Simulation summary

Calculations on the asymmetric 61.9° grain boundary (1 -5 5)/(-7 -1 1) (Σ17) in bcc Ta with DFT-r2SCAN (remark: may depend on the cell's size) yield a largest interstitial void radius (void center to nearest nucleus) of 2.20 Å.